Computed values

crystal & system & theory & remark & ⁶⁷Zn NQCC (C_Q) [MHz] \\
\hline
reduced-density amorphous InGaZnO4 (ρ = 5.24 g cm⁻³) & Zn atom (bonded to 4 O; 3.36 Å from the defect) at an O vacancy holding one H (charge -1; as H on metal; the missing O was bonded to 1 In, 1 Ga and 1 Zn; nearest metals Zn at 1.5 Å, Ga at 1.9 Å, In at 2.2 Å, Zn at 2.7 Å and In at 3.1 Å) & LAK on r2SCAN geometries & such values missed their lab check; a learned potential made the glass; metals trap two of the electrons, and in HSE06 such forms are almost never as stable as charge +1; the sign means little, as η is near 1 & 17.6 \\